- CoSi [P2₁3], self-supporting film (orientation (100), thickness 1.75 nm), 32 atomic layers, both surfaces Co/Si-terminated and cut 0.87 Å above the next Co/Si plane, T = 300 K, transport along the higher-conductivity in-plane <100> direction: PBEsol on rescaled r2SCAN geometries (remark: not checked against measurements; functionals differ widely on its moments) ballistic conductance per unit width 5.69 G₀/nm, ballistic conductance normalised to cross-sectional area 0.251 ×10¹⁵ S/m², ratio of ballistic conductance per cross-sectional area to that of the bulk 3.32, σ/σ_bulk (same constant τ) 2.84
- Au [Fm-3m], self-supporting film (orientation (110), thickness 3.06 nm), conduction along [001] at 300 K, 21 atomic planes thick: RPBE on rescaled r2SCAN geometries (remark: not checked against measurements) ballistic electrical conductance per unit width with a rigid -0.2 eV shift of the Fermi level 27.7 G₀/nm, ballistic electrical conductance per unit width with a rigid -0.1 eV shift of the Fermi level 28.3 G₀/nm, ballistic electrical conductance per unit width with a rigid +0.1 eV shift of the Fermi level 29.0 G₀/nm, ballistic electrical conductance per unit width with a rigid +0.2 eV shift of the Fermi level 28.8 G₀/nm
- ScAl₃ [Pm-3m], self-supporting film (orientation (100), thickness 0.61 nm), 3 atomic layers, Al-terminated on both sides, ordered O adlayer of 6 atoms/nm² on the top surface, T = 300 K, transport along [011]: DFT-r2SCAN (remark: not checked against measurements) ballistic electrical conductance per unit width with a rigid -0.2 eV shift of the Fermi level 4.40 G₀/nm, ballistic electrical conductance per unit width with a rigid -0.1 eV shift of the Fermi level 4.34 G₀/nm, ballistic electrical conductance per unit width with a rigid +0.1 eV shift of the Fermi level 3.32 G₀/nm, ballistic electrical conductance per unit width with a rigid +0.2 eV shift of the Fermi level 3.31 G₀/nm
- NiSi₂ [Fm-3m], self-supporting film (orientation (111), thickness 0.62 nm), 6 atomic layers thick, terminated on each side by Si 0.78 Å above the next Ni plane before relaxation, current in the [1-21] direction at 300 K: PBEsol on rescaled r2SCAN geometries (remark: not checked against measurements; a slightly lower magnetic state may exist) ballistic conductance per unit width 5.29 G₀/nm, ballistic conductance normalised to cross-sectional area 0.658 ×10¹⁵ S/m², ratio of ballistic conductance per cross-sectional area to that of the bulk 1.08, σ/σ_bulk (same constant τ) 0.972
- AlRu [Pm-3m], self-supporting film (orientation (111), thickness 1.81 nm), 21 atomic planes, both outermost planes Al, [10-1] transport at 300 K: DFT-r2SCAN (remark: not checked against measurements) ballistic conductance per unit width 19.0 G₀/nm, ballistic conductance normalised to cross-sectional area 0.816 ×10¹⁵ S/m², ratio of ballistic conductance per cross-sectional area to that of the bulk 0.599, σ/σ_bulk (same constant τ) 0.363
- Al₂Cu [I4/mcm], self-supporting film (orientation (100), thickness 2.9 nm), 29-layer slab, Al-terminated on both sides, outermost Al–Al interlayer spacing 1.09 Å before relaxation, transport along [010] at 300 K: DFT-r2SCAN (remark: not checked against measurements) ballistic conductance per unit width 27.6 G₀/nm, ballistic conductance normalised to cross-sectional area 0.737 ×10¹⁵ S/m², ratio of ballistic conductance per cross-sectional area to that of the bulk 0.794, σ/σ_bulk (same constant τ) 0.654
- AlCo [Pm-3m], self-supporting film (orientation (111), thickness 1.87 nm), 23 atomic planes, both outermost planes Al, [1-21] transport at 300 K: r2SCAN on rescaled PBEsol geometries (remark: not checked against measurements) ballistic conductance per unit width 10.3 G₀/nm, ballistic conductance normalised to cross-sectional area 0.428 ×10¹⁵ S/m², ratio of ballistic conductance per cross-sectional area to that of the bulk 1.11, σ/σ_bulk (same constant τ) 0.814
- IrSi [Pnma], self-supporting film (orientation (100), thickness 1.11 nm), 12 atomic layers thick, terminated on each side by Si 1.00 Å above the next Ir plane before relaxation, current in the [010] direction at 300 K: DFT-r2SCAN (remark: not checked against measurements) ballistic electrical conductance per unit width with a rigid -0.2 eV shift of the Fermi level 8.87 G₀/nm, ballistic electrical conductance per unit width with a rigid -0.1 eV shift of the Fermi level 9.02 G₀/nm, ballistic electrical conductance per unit width with a rigid +0.1 eV shift of the Fermi level 8.45 G₀/nm, ballistic electrical conductance per unit width with a rigid +0.2 eV shift of the Fermi level 8.43 G₀/nm
- WSi2 [I4/mmm], free-standing 0.68 nm thick (110) film, 3 atomic layers, with 5.6 N atoms/nm² adsorbed in an ordered layer on the top face, 300 K, current along [1-10]: PBEsol on rescaled r2SCAN geometries (remark: not checked against measurements) ballistic electrical conductance per unit width with a rigid -0.2 eV shift of the Fermi level 5.02 G₀/nm, ballistic electrical conductance per unit width with a rigid -0.1 eV shift of the Fermi level 5.38 G₀/nm, ballistic electrical conductance per unit width with a rigid +0.1 eV shift of the Fermi level 5.78 G₀/nm, ballistic electrical conductance per unit width with a rigid +0.2 eV shift of the Fermi level 5.06 G₀/nm
- TiSi [Pnma], self-supporting film (orientation (100), thickness 0.33 nm), 4 atomic layers thick, terminated on each side by Ti 0.86 Å above the next Si plane before relaxation, current in the [001] direction at 300 K: RPBE on rescaled r2SCAN geometries (remark: not checked against measurements; very sensitive to the Fermi level) ballistic electrical conductance per unit width with a rigid -0.2 eV shift of the Fermi level 3.03 G₀/nm, ballistic electrical conductance per unit width with a rigid -0.1 eV shift of the Fermi level 1.98 G₀/nm, ballistic electrical conductance per unit width with a rigid +0.1 eV shift of the Fermi level 1.12 G₀/nm, ballistic electrical conductance per unit width with a rigid +0.2 eV shift of the Fermi level 3.17 G₀/nm
- Cu [Fm-3m], self-supporting film (orientation (110), thickness 3.03 nm), conduction along [1-10] at 300 K, 24 atomic planes thick: RPBE on rescaled r2SCAN geometries (remark: not checked against measurements) ballistic conductance per unit width 44.0 G₀/nm, ballistic conductance normalised to cross-sectional area 1.09 ×10¹⁵ S/m², ratio of ballistic conductance per cross-sectional area to that of the bulk 0.979, σ/σ_bulk (same constant τ) 0.931
- CoSi₂ [Fm-3m], self-supporting film (orientation (111), thickness 0.51 nm), 5-layer slab, Si-terminated on both sides, outermost Si–Si interlayer spacing 1.53 Å before relaxation, transport along [1-21] at 300 K: DFT-r2SCAN (remark: not checked against measurements) ballistic conductance per unit width 5.92 G₀/nm, ballistic conductance normalised to cross-sectional area 0.898 ×10¹⁵ S/m², ratio of ballistic conductance per cross-sectional area to that of the bulk 1.11, σ/σ_bulk (same constant τ) 0.927
- Ir [Fm-3m], self-supporting film (orientation (100), thickness 1.16 nm), 6-atomic-layer slab, ordered H adsorption on the top side at a coverage of 6.7 × 10¹⁴ atoms/cm², conduction along [011] at 300 K: RPBE on rescaled r2SCAN geometries (remark: not checked against measurements) ballistic conductance per unit width 20.4 G₀/nm, ballistic conductance normalised to cross-sectional area 1.36 ×10¹⁵ S/m², ratio of ballistic conductance per cross-sectional area to that of the bulk 0.682, σ/σ_bulk (same constant τ) 0.496, G_bal/G_bal,clean along the same crystal direction 0.809
- W [Im-3m], self-supporting film (orientation (111), thickness 0.73 nm), conduction along [1-21] at 300 K, 8 atomic planes thick: RPBE on rescaled r2SCAN geometries (remark: not checked against measurements; functionals differ widely on its moments) ballistic conductance per unit width 6.48 G₀/nm, ballistic conductance normalised to cross-sectional area 0.680 ×10¹⁵ S/m², ratio of ballistic conductance per cross-sectional area to that of the bulk 0.796, σ/σ_bulk (same constant τ) 0.261, majority-spin ballistic conductance fraction G_maj/(G_maj + G_min) 54 %
- NiSi [Pnma], self-supporting film (orientation (100), thickness 0.51 nm), 8 atomic layers thick, terminated on each side by Si 0.87 Å above the next Ni plane before relaxation, current in the [001] direction at 300 K: PBEsol on rescaled r2SCAN geometries (remark: not checked against measurements) ballistic conductance per unit width 5.08 G₀/nm, ballistic conductance normalised to cross-sectional area 0.771 ×10¹⁵ S/m², ratio of ballistic conductance per cross-sectional area to that of the bulk 1.51, σ/σ_bulk (same constant τ) 0.971
- Rh [Fm-3m], free-standing 0.67 nm thick (110) film, 5 atomic layers, with 9.8 O atoms/nm² adsorbed in an ordered layer on the top face, 300 K, current along [001]: PBEsol on rescaled r2SCAN geometries (remark: not checked against measurements; functionals differ widely on its moments) ballistic electrical conductance per unit width with a rigid -0.2 eV shift of the Fermi level 8.79 G₀/nm, ballistic electrical conductance per unit width with a rigid -0.1 eV shift of the Fermi level 8.13 G₀/nm, ballistic electrical conductance per unit width with a rigid +0.1 eV shift of the Fermi level 8.53 G₀/nm, ballistic electrical conductance per unit width with a rigid +0.2 eV shift of the Fermi level 8.24 G₀/nm
- MoSi₂ [I4/mmm], self-supporting film (orientation (110), thickness 1.81 nm), 8-atomic-layer slab, ordered F adsorption on the top side at a coverage of 5.6 × 10¹⁴ atoms/cm², conduction along [1-10] at 300 K: RPBE on rescaled r2SCAN geometries (remark: not checked against measurements) ballistic conductance per unit width 5.79 G₀/nm, ballistic conductance normalised to cross-sectional area 0.245 ×10¹⁵ S/m², ratio of ballistic conductance per cross-sectional area to that of the bulk 2.12, σ/σ_bulk (same constant τ) 1.32, G_bal/G_bal,clean along the same crystal direction 0.852
- Al [Fm-3m], self-supporting film (orientation (110), thickness 1.13 nm), conduction along [1-10] at 300 K, 8 atomic planes thick: RPBE on rescaled r2SCAN geometries (remark: not checked against measurements) ballistic electrical conductance per unit width with a rigid -0.2 eV shift of the Fermi level 20.8 G₀/nm, ballistic electrical conductance per unit width with a rigid -0.1 eV shift of the Fermi level 21.3 G₀/nm, ballistic electrical conductance per unit width with a rigid +0.1 eV shift of the Fermi level 20.1 G₀/nm, ballistic electrical conductance per unit width with a rigid +0.2 eV shift of the Fermi level 19.4 G₀/nm
- RuSi [Pm-3m], self-supporting film (orientation (111), thickness 0.76 nm), 9 atomic planes, both outermost planes Si, [10-1] transport at 300 K: RPBE on rescaled r2SCAN geometries (remark: not checked against measurements) ballistic conductance per unit width 6.93 G₀/nm, ballistic conductance normalised to cross-sectional area 0.701 ×10¹⁵ S/m², ratio of ballistic conductance per cross-sectional area to that of the bulk 1.59, σ/σ_bulk (same constant τ) 0.796
- TiSi₂ [Fddd], self-supporting film (orientation (001), thickness 0.85 nm), [100] transport at 300 K, thickness of 4 atomic layers, lattice parameters ordered a < b < c: PBEsol on rescaled r2SCAN geometries (remark: not checked against measurements) ballistic conductance per unit width 6.60 G₀/nm, ballistic conductance normalised to cross-sectional area 0.602 ×10¹⁵ S/m², ratio of ballistic conductance per cross-sectional area to that of the bulk 0.895, σ/σ_bulk (same constant τ) 0.543
- Mo [Im-3m], self-supporting film (orientation (110), thickness 0.45 nm), conduction along [1-1-1] at 300 K, 2 atomic planes thick: DFT-r2SCAN (remark: not checked against measurements) ballistic conductance per unit width 10.1 G₀/nm, ballistic conductance normalised to cross-sectional area 1.75 ×10¹⁵ S/m², ratio of ballistic conductance per cross-sectional area to that of the bulk 1.46, σ/σ_bulk (same constant τ) 1.17
- Nb [Im-3m], self-supporting film (orientation (100), thickness 0.66 nm), conduction along [011] at 300 K, 4 atomic planes thick: PBEsol on rescaled r2SCAN geometries (remark: not checked against measurements; functionals differ widely on its moments) ballistic conductance per unit width 11.0 G₀/nm, ballistic conductance normalised to cross-sectional area 1.29 ×10¹⁵ S/m², ratio of ballistic conductance per cross-sectional area to that of the bulk 0.675, σ/σ_bulk (same constant τ) 0.380, majority-spin ballistic conductance fraction G_maj/(G_maj + G_min) 50 %
- Ta [Im-3m], self-supporting film (orientation (100), thickness 0.5 nm), conduction along [011] at 300 K, 3 atomic planes thick: DFT-r2SCAN (remark: not checked against measurements) ballistic conductance per unit width 6.91 G₀/nm, ballistic conductance normalised to cross-sectional area 1.08 ×10¹⁵ S/m², ratio of ballistic conductance per cross-sectional area to that of the bulk 0.634, σ/σ_bulk (same constant τ) 0.590
- AlIr [Pm-3m], self-supporting film (orientation (111), thickness 1.12 nm), 13 atomic planes, both outermost planes Al, [10-1] transport at 300 K: PBEsol + non-self-consistent spin-orbit coupling on rescaled r2SCAN geometries (remark: not checked against measurements) ballistic conductance per unit width 6.84 G₀/nm, ballistic conductance normalised to cross-sectional area 0.472 ×10¹⁵ S/m², ratio of ballistic conductance per cross-sectional area to that of the bulk 1.54, σ/σ_bulk (same constant τ) 1.15